| formula | symmetry | system | method | remark | result |
|---|---|---|---|---|---|
| hexagonal Zn4Ni3 | P6_3/m, no. 176 | point defect Au_{Zn} (next to 9 Ni and 3 Zn), 1-in-16 replacement | r2SCAN meta-GGA | - | substitutional energy 0.60 eV |
| orthorhombic Ag2GeSSe2 | Cmc2_1, no. 36 | (100) slab, 6.1 Å thick film | HISS | - | calculated Eg 2.62 eV |
| trigonal Cr4Mo3V2 | P-3m1, no. 164 | (10-10) slab, 3.6 Å thick film | HSE06 hybrid DFT | doubtful: it includes the strain energy of another functional's geometry | surface energy σ 3.30 J/m^2 |
| Y5Zn | P4/mmm | (101) surface, 10.2 Å film | PET-OMAD-S (machine-learned potential) | - | surface energy σ 1.08 J/m^2 |
| Pd4Si | - | (101)-oriented film, around 9 angstroms thick, outermost palladium swapped out for gold | HSEsol | - | calculated Eg 0.00 eV |
| NbPd | C2/m | (100) surface, 9.1 Å film | r2SCAN meta-GGA | - | surface energy σ 1.96 J/m^2 |
| InZnPtZr | - | (110)-oriented film, around 9 angstroms thick, outermost indium swapped out for tin | r2SCAN meta-GGA | doubtful | work function φ 4.15 eV |
| HfPdSi | P-62m | (10-10) surface, 18.9 Å film | r2SCAN meta-GGA | - | calculated Eg 0.00 eV |
| La4AgAl | P4/mmm | (110) surface, 10.9 Å film | GGA-PBEsol | - | surface energy σ 0.87 J/m^2 |
| monoclinic Al3InP2Sb2 | Cm, no. 8 | - | r2SCAN meta-GGA | - | density 3.993 g cm⁻³; average distance from each atom to its closest neighbor 2.465 Å; lattice parameter along the a axis 13.90 Å; unit-cell parameter b 4.191 Å; lattice constant c 7.264 Å; lattice angle β of the conventional cell 99.98 deg |
| V4W3 | I4/mmm | neutral W vacancy (14-fold site), 35-atom cell | GGA-PBEsol | - | DOS within ~0.4 eV of EF 1.079 states/eV per atom |
| rhombohedral Sn4CuCo | R-3m, no. 166 | (11-20) slab, 8.8 Å thick film | SOGGA | - | work function φ 4.26 eV |